{"formula": "BaSrCuO3", "sg": "C2/m", "xc": "DFT-r2SCAN", "magnetic moment per atom [μB/atom]": 0.0}
{"formula": "inverse Heusler Fe2CoAl", "xc": "DFT-r2SCAN", "magnetic moment per atom [μB/atom]": 1.5}
{"formula": "6H-perovskite Ba3MgRu2O9", "xc": "DFT-r2SCAN", "magnetic moment per atom [μB/atom]": 0.0}
{"formula": "C12H16N6NiO2S2", "sg": "P-1", "xc": "r2SCAN+rVV10", "magnetic moment per atom [μB/atom]": 0.1}
{"formula": "V11FeB8", "sg": "P2/m", "xc": "DFT-r2SCAN", "magnetic moment per atom [μB/atom]": 0.1}
{"formula": "Co2RuIr9", "sg": "P4/mmm", "xc": "DFT-r2SCAN", "magnetic moment per atom [μB/atom]": 0.0}
{"formula": "Ba3RuN3", "sg": "Cmcm", "xc": "DFT-r2SCAN", "magnetic moment per atom [μB/atom]": 0.0}
{"formula": "Ti3Cu2Au", "sg": "P4mm", "xc": "DFT-r2SCAN", "magnetic moment per atom [μB/atom]": 0.0}
{"formula": "SrCrCoP2", "sg": "I-4m2", "xc": "DFT-r2SCAN", "magnetic moment per atom [μB/atom]": 0.0}
{"formula": "Y6CoSe5", "sg": "C2/m", "xc": "DFT-r2SCAN", "magnetic moment per atom [μB/atom]": 0.1}
{"formula": "CsYCoS3", "sg": "Cmcm", "xc": "r2SCAN+rVV10", "magnetic moment per atom [μB/atom]": 0.0}
{"formula": "C3H11MnNO8P2", "sg": "P-1", "xc": "r2SCAN+U+rVV10", "magnetic moment per atom [μB/atom]": 0.0}
{"formula": "CrNi15Zn4", "sg": "P4/mmm", "xc": "DFT-r2SCAN", "magnetic moment per atom [μB/atom]": 0.2}
{"formula": "KTl2VF6", "sg": "P2_1/c", "xc": "r2SCAN+U", "magnetic moment per atom [μB/atom]": 0.2}
{"formula": "Tl2NpGeS4", "sg": "P2/m", "xc": "r2SCAN+rVV10", "magnetic moment per atom [μB/atom]": 0.0}
{"formula": "Fr2NaYbI6", "sg": "Fm-3m", "xc": "r2SCAN+rVV10", "magnetic moment per atom [μB/atom]": 0.0}
{"formula": "Fr2TaTe3O12", "sg": "R-3m", "xc": "DFT-r2SCAN", "magnetic moment per atom [μB/atom]": 0.0}
{"formula": "Cs2CeBr5", "sg": "Pnma", "xc": "r2SCAN+U", "magnetic moment per atom [μB/atom]": 0.1}
{"formula": "Hf6Fe5Zn", "sg": "Immm", "xc": "DFT-r2SCAN", "magnetic moment per atom [μB/atom]": 0.0}
{"formula": "Rb2CrAs2", "sg": "Ibam", "xc": "r2SCAN+rVV10", "magnetic moment per atom [μB/atom]": 0.4}
{"formula": "WMnFe", "sg": "Imma", "xc": "DFT-r2SCAN", "magnetic moment per atom [μB/atom]": 0.0}
{"formula": "MnGa2Br2Cl6", "sg": "C2/m", "xc": "r2SCAN+U+rVV10", "magnetic moment per atom [μB/atom]": 0.0}
{"formula": "TlTiF4", "sg": "C2/c", "xc": "r2SCAN+U", "magnetic moment per atom [μB/atom]": 0.0}
{"formula": "Ca2Co2Ge2N", "sg": "C2/m", "xc": "DFT-r2SCAN", "magnetic moment per atom [μB/atom]": 0.0}